r2SCAN ΔSCF gives a vacancy of O next to interstitial H in HfZrO4 [Pc] (polar orthorhombic phase, Hf and Zr in alternate (001) planes, charge -3, on the O site with 2 Zr at 2.04 to 2.16 Å and 1 Hf at 2.13 Å, atom: Zr with 1 H at 2.13 Å and 6 O at 2.14 to 2.85 Å, 2.0 Å from the defect) (remark: such values missed their lab check, which had only other elements) a Zr 3d initial-state CLS vs. defect-free bulk of -1.89 eV.

r2SCAN ΔSCF gives Cl_O in monoclinic zirconia (charge -1, on the O site with 3 Zr at 2.05 to 2.16 Å, atom: Zr with 6 O at 2.14 to 2.25 Å and 1 Cl at 2.44 Å, 2.4 Å from the defect) (remark: such values missed their lab check, which had only other elements) a Zr 3d initial-state CLS vs. defect-free bulk of -0.96 eV.